DFT results

δ′-SrSiO3 by r2SCAN -> E_form -3.2 eV atom⁻¹; vs experiment: SrSiO3 (C2/c): formation enthalpy = -1633.9 kJ/mol (298 K)
BaBiS2F in P4/nmm by HSE06+D3 -> total magnetic moment per atom 0.0 μB per atom